| Compound | Symmetry | lab value | Theory | Calculated maximum gap around the Fermi energy [eV] | Calculated energy gap between occupied and unoccupied states [eV] |
|---|---|---|---|---|---|
| NbS2Cl2 | C2/m, #12 | band gap = 1.89 eV (single crystal, 298 K, indirect, optical absorption) | PBE+D3(BJ) | 1.332 | 1.332 |